## MgHgSeTe [R3m], -4.5% uniaxial strain along [1-100]
PBEsol results
lowest Γ-point phonon frequency excluding acoustic modes (imaginary reported as negative): 27.22 cm-1

## KCdF3 [P4/mmm], on the lattice of KCoF3
HSE06 results
calculated band-gap energy: 5.00 eV

## SnGeS2 [Cm], -1.5% biaxial strain in the (001) plane
r2SCAN results
remark: doubtful: it relaxed to a cell whose proportions differ from the given one's by over 8%
average volume per atom: 22.9 Å³/atom

## scandium indium aluminum nitride (Sc2InAlN4) [#123]
HSE06 results
calculated band-gap energy: 1.99 eV